First-principles data

Pd2Ca3As4 (1 1 0) in C2/m (film thickness 8.1 Å) was studied in r²SCAN, where its WF equals 3.66 eV. A neutral O interstitial in Ac2O3 in P-3m1 (30-atom cell) was studied in DSH, where its calculated max. energy gap near EF equals 6.097 eV and its calculated gap between the highest occupied and lowest unoccupied levels equals 6.097 eV.